DFT results

Within PBEsol, Ta2Cr2MoFe in C2/m is found to have an electronic density of states near the Fermi level (within about 0.4 eV) of 1.189 states/eV per atom, a spin polarization near the Fermi level of 8.36 %, a maximum local spin moment of 1.190 Bohr magnetons and a ΔH_mix relative to Ta2Cr3Fe (R-3m) and Ta2Mo3Fe (R-3m) of 17.34 meV/atom. Within PBEsol, silver on the copper site (Ag_Cu) (next to 8 Al, 1 Cu and 5 Ir) in Ir2Ni3Cu3Al8 in P4mm (1 in every 6 substituted) is found to have an electronic density of states near the Fermi level (within about 0.4 eV) of 0.345 states/eV per atom. NbIrCo4 in F-43m was studied in HISS, where its electronic density of states near the Fermi level (within about 0.4 eV) equals 0.475 states/eV per atom, its spin polarization near the Fermi level equals -34.19 % and its maximum local spin moment equals 2.127 Bohr magnetons. TiFeIrIn in F-43m was studied in LDA, where its electronic density of states near the Fermi level (within about 0.4 eV) equals 0.512 states/eV per atom. A neutral carbon vacancy (V_C) (next to 3 Mo and 3 Ta) in Ta2WMoC4 in P3m1 (32-atom supercell) was studied in HSE06, where its electronic density of states near the Fermi level (within about 0.4 eV) equals 0.305 states/eV per atom. Within PBEsol, cobalt on the copper site (Co_Cu) in AuCuSi in F-43m (1 in every 8 substituted) is found to have an electronic density of states near the Fermi level (within about 0.4 eV) of 0.395 states/eV per atom. Indium on the silver site (In_Ag) in RhCo3PtAg in Cm (1 in every 6 substituted) was studied in PBEsol, where its electronic density of states near the Fermi level (within about 0.4 eV) equals 1.177 states/eV per atom, its spin polarization near the Fermi level equals -56.95 % and its maximum local spin moment equals 1.884 Bohr magnetons. Within rVV10, Hf2Zr3Se7Te3 in Cm is found to have an electronic density of states near the Fermi level (within about 0.4 eV) of 0.244 states/eV per atom. Within r2SCAN, PdAu2In in P4/mmm is found to have an electronic density of states near the Fermi level (within about 0.4 eV) of 0.381 states/eV per atom. Within r²SCAN-L, Nb2WMoSe8 in P1 is found to have an electronic density of states near the Fermi level (within about 0.4 eV) of 0.520 states/eV per atom. A neutral Mn-on-Rh antisite in TiMnRh2 in P4/mmm (32-atom cell) was studied in r2SCAN, where its electronic density of states near the Fermi level (within about 0.4 eV) equals 0.359 states/eV per atom, its spin polarization near the Fermi level equals -9.91 %, its net spin magnetisation per cell equals 42.33 Bohr magnetons and its maximum local spin moment equals 4.138 Bohr magnetons. LaSc2Rh9 in C2/m was studied in PBEsol, where its electronic density of states near the Fermi level (within about 0.4 eV) equals 1.027 states/eV per atom.